compound & space group & system & theory & remark & E_surf [J/m2] \\
\hline
cubic AlHgSc & #216 & (2 1 1) surface plane & r²SCAN & may be polar & 1.4 \\
InVO4 & I41/amd & (101) surface & r²SCAN & - & 0.8 \\